tetragonal (P42/nmc) Hf0.5Zr0.5O2 with La on 3.12% of the cation sites, Sc on 3.12% of the cation sites and compensating vacancies on 1.56% of the O sites, stress-free, one quasi-random Hf15Zr15LaScO63 cell by PBEsol (remark: the same calculation in r2SCAN+rVV10 missed its lab check; the tetragonal cell is distorted, and is tetragonal only on average) => ε_r^S (static, mean) 34.9, smallest principal component of the clamped static dielectric tensor 21.6, middle principal static relative permittivity at fixed strain 39.2, ε_max^S (static, largest principal value) 43.8
thermal ALD of Rh on Rh(111) from [RhCl(CO)2]2, then chd, doses: 10 Pa for 2 s then 100 Pa for 10 s, with 5 s purges, chd: 1,3-cyclohexadiene by a mean-field microkinetic model on rev-vdW-DF2 (worse than guessing on published processes) (remark: this model missed its lab check; the model has no sink for the precursor's carbon, so any that stays limits growth; self-limited growth) => net Rh GPC at 100 °C 0.23 atoms/nm²
A15 Mo3Sn in Pm-3n, geometry optimized at the r²SCAN level by r2SCAN+SOC => ρλ at constant λ 10.0 ×10⁻¹⁶ Ω m²
gaseous Ga(acac)2⁻, singlet, rearranged, anion of: bis(acetylacetonato)gallium by ωB97X-D3(BJ) => Hirshfeld charge of the gallium atom 0.08 e
m-ZrO2 (space group P21/c) with substitutional La at 6.25% and Ce at 3.12% of cation sites plus charge-compensating vacancies at 1.56% of O sites, fully relaxed Zr29La2CeO63 supercell, one special quasi-random structure by r2SCAN+rVV10 => average Bader charge of La 2.14 e, average Bader charge of Zr 2.68 e, average Bader charge of Ce 2.39 e, average Bader charge of O -1.34 e
amorphous Ga-Zn mixed oxide with a molar Ga-to-Zn ratio of 2:1, O atom (neighbours Ga at 1.77 Å (which has 3 O), Zn at 1.96 Å (5 O), Zn at 1.99 Å (4 O); 2.62 Å from the defect) at an O vacancy holding two H (charge +1; as two H on metals; the missing O was bonded to 2 Ga and 1 Zn; nearest metals Zn at 1.8 Å, Ga at 1.9 Å, Ga at 2.2 Å, Ga at 3.0 Å and Ga at 3.3 Å) by HSE06 on r2SCAN geometries (remark: a learned potential made the glass; the structure isn't a minimum in HSE06; this form is never the stable one in HSE06) => ¹⁷O isotropic hfcc -11.4 MHz, principal ¹⁷O hyperfine coupling constant of smallest magnitude 3.3 MHz, intermediate-magnitude ¹⁷O A-tensor principal component 3.4 MHz, oxygen-17 principal hyperfine parameter A of largest magnitude -40.8 MHz
isolated hafnium adatom on an unsupported 2H-MoTe2 monolayer by r2SCAN+rVV10+SOC (remark: the same atoms are lower as another defect; such values missed their lab check) => ε(+1/0) − E_v 0.61 eV, E_c − ε(+1/0) 0.43 eV, charge-state transition energy E(+1/0) on the absolute vacuum scale -4.33 eV, ε(0/-1) − E_v 1.23 eV, E_c − ε(0/-1) -0.20 eV, charge-state transition energy E(0/-1) on the absolute vacuum scale -3.71 eV
the reaction MoCp(CO)2(NO)* → Mo(cyclo[CCHCHCHCH])(CO)2(NO)* + H* on Mo(110) precovered with 1.1 (Cp) per nm², 1.75 nm² cell by optB88-vdW//rev-vdW-DF2 (remark: the same calculation in rev-vdW-DF2 missed its lab check on clean surfaces' barriers; the barrier may be too high, as the path starts above the reactants' lowest state) => apparent activation energy relative to the gas-phase reactant -3.82 eV
surface obtained by adding 3.4 HBr units per nm² to clean Si(100) with p(2×2) dimer buckling, recoil ejection of Br from the surface, outermost Br atom with 1 Br-Si bond to the surface, recoil along the outward surface normal, 1.18 nm² cell, 0 K by PBEsol on r2SCAN geometries (remark: the same calculation in r2SCAN missed its lab check on differences between elements' cohesive energies) => single-point removal energy of neutral Br with no geometry optimization 3.84 eV
oxygen vacancy in amorphous In–Ga–Zn–O (In:Ga:Zn = 2:1:2), independent structural model 7 with 161 atoms by HSE06 (relaxed in HSE06) (remark: a learned potential made the glass; not checked against measurements; the highest saddle's energy is only estimated) => long-range migration barrier from the lowest-energy site, charge state +2 1.26 eV
surface reaction CNH_ads → CN_ads + H_ads on TiN(100), N/Ti termination by rev-vdW-DF2 => breaking N-H bond distance at the TS 1.20 angstrom, abs(ν_imag) at the TS, rigid slab 642 cm-1, total net Bader charge of the adsorbed species in the TS geometry -0.21 e, ZPE(TS) − ZPE(reactant state) -0.22 eV
HfO2/SiO2 on Si(001), O atom (bonded to 2 Si at 1.59 to 1.65 Å with an angle of 136°; 2.7 Å from the defect's centre; 0.6 Å into the amorphous SiO2 from the SiO2/HfO2 interface nearest the channel's upper face) at an O vacancy (charge 0; 2.7 Å into the amorphous SiO2 from the SiO2/HfO2 interface nearest the channel's upper face) in a stack by PBEsol ΔSCF on HSE06 geometries (remark: atoms' shifts narrowly missed their lab check; one small model of the interface) => O 1s BE shift vs. the mean BE inside defect-free a-SiO2 on the channel's top surface -0.20 eV, initial-state part of the O 1s shift (relative to the mean line inside the amorphous SiO2 on the channel's upper face without the defect) 0.00 eV, final-state (screening) part of the O 1s shift (relative to the mean line inside the amorphous SiO2 on the channel's upper face without the defect) -0.20 eV
Si1 Ta2 in I4/mcm, Ta vacancy defect (Vac(Ta)) by PBEsol + dilute-defect thermodynamics (remark: the same calculation in r2SCAN missed its lab check on diffusion in compounds) => E_f^eff (300 °C, stoichiometric) 2.80 eV, E_f^eff (300 °C, 0.2 at.% excess Si) 1.97 eV, E_f^eff (300 °C, 0.2 at.% excess Ta) 3.90 eV
reaction Al(CH3)3* → Al(CH3)2* + CH3* on Al-terminated RuAl(100) precovered with 2.8 CH3 per nm², simulation cell of 1.07 nm² in the surface plane by rev-vdW-DF2 => breaking Al-C bond distance at the TS 3.79 angstrom, abs(ν_imag) at the TS, rigid slab 187 cm-1, total net Bader charge of the adsorbed species in the TS geometry -0.37 e, ZPE(TS) − ZPE(reactant state) -0.05 eV
Cu in Fm-3m, C-C pair (interstitial C), 108-site supercell, 3.79 Å apart, sharing 1 host neighbour, each C beside 6 Cu by RPBE on rescaled r2SCAN geometries (remark: not checked against measurements) => pair binding energy (positive when binding is favorable) 0.125 eV
MoOBr3* → MoOBr2* + Br* on the Si-terminated (10-11) surface of hexagonal MoSi2 by r2SCAN+rVV10//rev-vdW-DF2 (remark: this method puts whole depositions too far uphill; the surface itself rearranges) => reaction energy relative to isolated adsorbed species, without coadsorbate interactions -0.89 eV
gas-phase reaction GaH2(OMe) → GaH3 + HCHO by ωB97M(2)//PBE0-D3(BJ) (remark: not checked against measurements; the saddle lies below the separated products) => H_TS − H_reactants at 298 K, single step 145.8 kJ/mol
ZB GaAs, Ni interstitial (Ni(i)), spin-polarized, total moment 1 μB at charge state +1 and 0 μB at charge state 0, not the lowest-energy structure but a metastable one at charge state 0 by DD-r2SCAN (remark: one vibration describes it poorly; such values missed their lab check) => HR factor, q = +1, starting at the q = 0 geometry 5.5, effective phonon energy ħΩ in charge state +1, along the +1/0 configuration coordinate 11 meV, HR factor, q = 0, starting at the q = +1 geometry 69, effective phonon energy ħΩ in charge state 0, along the +1/0 configuration coordinate 10 meV
In2 N1 Sr4 in I41/amd, geometry optimized at the r²SCAN level by r2SCAN+SOC + Boltzmann transport with a constant mean free path (remark: not checked against measurements) => transverse ordinary magnetoresistance Δρ/ρ_0 (three-axis mean, B × mean free path = 100 T·nm) 3.0 %, transverse ordinary magnetoresistance Δρ/ρ_0 (three-axis mean, B × mean free path = 1000 T·nm) 91 %, longitudinal orbital MR (three-axis average, field × mean free path = 100 T nm) 0.40 %, longitudinal orbital MR (three-axis average, field × mean free path = 1000 T nm) 4.3 %
hexagonal GaN, B-for-Ga substitution (B(Ga)), charge +1, spin 1/2, about C3v symmetry, nucleus: Ga with 4 N at 1.93 to 2.05 Å, 5.2 Å from the atom with the most spin, mean of 3 alike by r2SCAN on HSE06 geometries => ⁶⁹Ga quadrupole coupling constant 24.0 MHz, spin density integrated over the atom's Voronoi cell 0.001 electrons
wurtzite AlN, Fe-for-Al substitution (Fe(Al)), defect conc. 1E20/cm3, q = -1, 4 unpaired e⁻, excl. free-carrier scattering by HSE06 (partly with r2SCAN force constants) + T-matrix and Boltzmann transport (remark: the same calculation in r2SCAN missed its lab check on dopants that give free carriers; leaves out scattering by the defect's spin or reorientation) => average phonon-defect scattering rate at 2 THz due to the mass difference only 0.15 ns⁻¹, average phonon-defect scattering rate at 3 THz due to the mass difference only 0.90 ns⁻¹, average phonon-defect scattering rate at 4 THz due to the mass difference only 3.8 ns⁻¹, average phonon-defect scattering rate at 6 THz due to the mass difference only 56 ns⁻¹, average phonon-defect scattering rate at 8 THz due to the mass difference only 52 ns⁻¹, average phonon-defect scattering rate at 12 THz due to the mass difference only 41 ns⁻¹
Si2 W1 in I4/mmm, freestanding 0.95-nm-diameter nanowire oriented along the [110] direction, modeled as a periodic W8Si16 cell of 24 atoms by r2SCAN (remark: not checked against measurements; partly reconstructed from the ideal cut) => energy per atom relative to the bulk crystal at 0 K 0.884 eV atom⁻¹, energy relative to bulk, normalised to the nominal surface area (T = 0 K) 2.50 J/m2
a-In-Ga-O (In:Ga = 1:2) containing an H_i defect, average over samples by DD-PBE0 (remark: a learned potential made the glass; not checked against measurements) => energy below the CB edge at which the formation energies of the most stable +1 site and the most stable -1 site cross (hydride only for charge -1) -0.30 eV, depth of the thermodynamic transition level ε(+1/-1) below the CBM, using the most stable site for each charge -0.02 eV
gas-phase reaction CrO2Me2 → CrO2Me + Me by CCSD(T)//PBE0-D3(BJ) (remark: a large T1 diagnostic; the program warned about an electronic state) => bond dissociation enthalpy at 298 K 244.5 kJ/mol